tetragonal titanium dodecaberyllide in No. 139 / PBE / net magnetization 0.00 μB/atom